La₈SbPTe₆ [C2/m] | HSE06 (remark: doubtful: it includes the strain energy of another functional's geometry) | energy relative to the composition-weighted average of La₄PTe₃ and La₄SbTe₃ in their R3̄m forms: 4.853 meV/atom